Simulation summary

When K4Cu4SeS3 in Imm2 is calculated with HSE06, the volume is 22.7 Å³/atom.